Calculated properties

| Formula | Space group | System | Functional | Remark | Energy of formation [eV] |
|---|---|---|---|---|---|
| NbW3S3Se5 | Cm, monoclinic | neutral tungsten-site vacancy (site 1 of 3), 24-atom cell, μi = μi(pure element) | r2SCAN+rVV10 | doubtful: the cell, or its vacuum, may be too small for this result | 5.18 |
| MgFe6P4 | P-6m2 | neutral Fe vacancy (4-fold site), 33-atom cell, from the pure elements | r2SCAN meta-GGA | - | 0.61 |
| TiRuZn | I4mm | neutral Ru vacancy, 27-atom cell, from the pure elements | r2SCAN+SOC | doubtful: it includes the strain energy of another functional's geometry | 2.29 |
| Sc3Ir3Ge2Si | P31m | neutral Ge vacancy, 27-atom cell, from the pure elements | optB88-vdW | doubtful: it includes the strain energy of another functional's geometry | 2.91 |
| Sr4TaTi3O12 | Im-3m, cubic | neutral oxygen-site vacancy (next to 2 Ti), 40-atom cell, μi = μi(pure element) | r2SCAN meta-GGA | - | 6.51 |
| Y2Sc3InN6 | Pmm2, orthorhombic | neutral interstitial scandium, 24-atom cell, μi = μi(pure element) | SevenNet-0 (machine-learned potential) | - | 3.39 |
| CuInSn2 | P4/mmm | neutral In vacancy, 32-atom cell, from the pure elements | r2SCAN+D3(BJ) | - | 0.17 |
| ScCuIn | P6_3/mmc, hexagonal | neutral interstitial scandium, 36-atom cell, μi = μi(pure element) | DFT (PBEsol) | - | 1.40 |
| BeHg6Te7 | R3, rhombohedral | neutral copper interstitial, 28-atom cell, μi = μi(pure element) | r2SCAN meta-GGA | doubtful | 1.13 |
| Ca3Au2AgIn3 | P31m, trigonal | neutral gold-site vacancy, 27-atom cell, μi = μi(pure element) | OFR2 | doubtful: it includes the strain energy of another functional's geometry | 1.63 |
| BaZnS2O8 | P-3, trigonal | neutral interstitial sulfur, 36-atom cell, μi = μi(pure element) | SevenNet-0 (machine-learned potential) | - | 2.97 |
| Cu2RhSe4 | P2/m | neutral Se vacancy (next to 2 Cu, 1 Rh and 1 Se), 28-atom cell, from the pure elements | r2SCAN meta-GGA | - | 2.10 |
| Mo3VS4Te4 | Imm2, orthorhombic | neutral molybdenum-site vacancy (4-fold site), 24-atom cell, μi = μi(pure element) | r2SCAN+rVV10 | - | 3.84 |
| SrPtZn | P4/nmm, tetragonal | neutral platinum-site vacancy, 24-atom cell, μi = μi(pure element) | DFT (PBEsol) | - | 2.04 |
| Sr3Mg2Au4Ga2 | P-3m1, trigonal | neutral strontium-site vacancy (12-fold site), 33-atom cell, μi = μi(pure element) | DFT (PBEsol) | - | 3.05 |
| Ga2Se2Te | Cc | neutral Te-on-Ga antisite (next to 3 Se and 1 Te), 40-atom cell, from the pure elements | HSE06 hybrid DFT | doubtful: it includes the strain energy of another functional's geometry | 3.09 |
| Zr2MoSi6 | C222, orthorhombic | neutral silicon-site vacancy (next to 3 Mo, 5 Si and 2 Zr), 36-atom cell, μi = μi(pure element) | DFT-LDA | doubtful: it includes the strain energy of another functional's geometry | 2.69 |
| Ta3W4 | I4/mmm | neutral Ta vacancy (8-fold site), 35-atom cell, Ta-rich | DFT (PBEsol) | - | 5.11 |
| InAl3P3As | Cm, monoclinic | neutral phosphorus-on-aluminum antisite (site 3 of 3), 48-atom cell, μi = μi(pure element) | HSE06 hybrid DFT | - | 3.44 |
| Y5HfN6 | C2/m, monoclinic | neutral yttrium-site vacancy (site 3 of 3), 36-atom cell, μi = μi(pure element) | AM05 | doubtful: it includes the strain energy of another functional's geometry | 5.95 |
| CdZn3S3Se | Pma2, orthorhombic | neutral selenium-site vacancy, 32-atom cell, μi = μi(pure element) | r2SCAN+rVV10 | - | 3.27 |
| H2HgNCl | Pmma, orthorhombic | neutral interstitial nitrogen, 40-atom cell, μi = μi(pure element) | rVV10 | - | 2.49 |
| Sc2PbZrO6 | Pmn2_1, orthorhombic | neutral lead-site vacancy, 40-atom cell, μi = μi(pure element) | DFT (PBEsol) | - | 3.12 |
| MgCd2Zn4O7 | Cm, monoclinic | neutral cadmium-site vacancy (site 2 of 2), 42-atom cell, μi = μi(pure element) | DFT-LDA | doubtful: it includes the strain energy of another functional's geometry | 3.20 |